DFT results

formula & system & theory & remark & result \\
\hline
monoclinic zirconia & platinum substituting for zirconium, charge 0, atom: Pt with 6 O at 1.98 to 2.14 Å, part of the defect & HSE06 ΔSCF on r2SCAN geometries & such values missed their lab check, which had only other elements & core-level Pt 4f binding-energy shift (relative to Pt on Zr's site at charge -2) 3.22 eV \\
Pt(111)/amorphous HfO$_2$/Pt(111) stack & Pt atom (bonded to 1 O at 2.03 Å and 9 Pt at 2.70 to 3.00 Å; in the electrode's outer plane) in a stack & LAK ΔSCF on r2SCAN geometries & atoms' shifts narrowly missed their lab check; one small model of the interface; the stack has a lower, rebuilt form & core-level Pt 4f binding-energy shift (relative to the mean line inside the electrode) 0.45 eV \\